{"formula": "β-Si₃N₄", "case": "zinc incorporated on the silicon sublattice (Zn(Si)), charge -1, spin 1/2, about Cs symmetry, nucleus: N with 2 Si at 1.74 Å and 1 Zn at 1.99 Å, with the most spin", "xc": "PBEsol on HSE06 geometries", "a_iso(¹⁴N) [MHz]": 15.7, "¹⁴N anisotropic hyperfine constant b (A∥ = a + 2b) [MHz]": 27.0, "¹⁴N quadrupole coupling constant e²qQ/h [MHz]": 2.96, "spin density integrated over the atom's Voronoi cell [electrons]": 0.555}
{"formula": "wurtzite GaN", "sg": "P63mc", "case": "Ga on N's site, charge +1, spin 3/2, about C3v symmetry, nucleus: N with 4 Ga at 1.92 to 1.95 Å, 3.23 Å from the atom with the most spin, mean of 3 alike", "xc": "DD-PBE0 on HSE06 geometries", "a_iso(¹⁴N) [MHz]": 5.49, "¹⁴N anisotropic hyperfine constant b (A∥ = a + 2b) [MHz]": 1.40, "¹⁴N quadrupole coupling constant e²qQ/h [MHz]": 0.58, "spin density integrated over the atom's Voronoi cell [electrons]": 0.082}